When the reaction TiCl4 → TiCl3* + Cl* (dissociative adsorption) on monolayer MoS2, with one top S in 16 missing (slab model with a 1.40 nm² lateral cell) is calculated with transition-state theory on r2SCAN+rVV10 (remark: this method missed its lab check on barriers; a spin crossing wasn't calculated; the saddle may be that of another motion), the log10 of the reaction rate per free site in s⁻¹ from the gas at 1 Torr and 100 °C is -5.4, the log10 of the reaction rate per free site in s⁻¹ from the gas at 1 Torr and 200 °C is -4.1, the log10 of the reaction rate per free site in s⁻¹ from the gas at 1 Torr and 300 °C is -3.3, the log10 of the reaction rate per free site in s⁻¹ from the gas at 1 Torr and 400 °C is -2.6, the log10 k_ads→TS (k in s⁻¹) at 100 °C is -0.1 and the log10 k_ads→TS (k in s⁻¹) at 200 °C is 2.4.
When an O atom (bonded to 2 Ga and 2 Zn; 3.73 Å from the defect) at interstitial H (charge -1; as H on metal; nearest metals Ga at 1.6 Å, Ga at 3.3 Å, Ga at 3.4 Å, Ga at 3.5 Å and Ga at 3.5 Å) in amorphous Ga-Zn mixed oxide with a molar Ga-to-Zn ratio of 2:1 is calculated with LAK on r2SCAN geometries (remark: such values missed their lab check; a learned potential made the glass; usually not the lowest form at this charge; the sign means little, as η is near 1), the ¹⁷O quadrupole coupling constant (C_Q) is -3.67 MHz.